[r2SCAN] Mg8Ga [I4/mmm], (001) surface, 8.8 Å film (remark: doubtful): density of states within about 0.2 eV of the Fermi level = 0.473 states/eV per atom